First-principles data

Compound & Symmetry & System & Theory & Result & experiment \\
\hline
hexagonal HfN & P6$_3$/mmc, hexagonal & - & PBEsol & c$_{33}$ 584.5 GPa; c$_{44}$ 136.9 GPa; Poisson's ratio (Hill) 0.246; longitudinal acoustic velocity (polycrystalline average) 6.071 km/s; S-wave velocity of the polycrystalline material 3.523 km/s; θ$_D$ from elastic constants 518.1 K & HfN (Fm-3m): Debye temperature 421 K (calorimetric); HfN (cubic, Fm-3m): Poisson's ratio 0.25 \\
orthorhombic ZnSiN$_2$ & Pna2$_1$, orthorhombic & ε$_{biax}$ = -2% in the (010) plane & PET-MAD-S 1.6 (machine-learned potential) & volume 10.0 Å3/atom & - \\